| Formula | Symmetry | System | Method | Energy relative to the P2/m order with 44% unlike pairs [meV/atom] |
|---|---|---|---|---|
| ZrVMo2N4 (zirconium vanadium molybdenum nitride) | No. 10 | P2/m order with 22% unlike pairs | RPA@r2SCAN | 10.47 |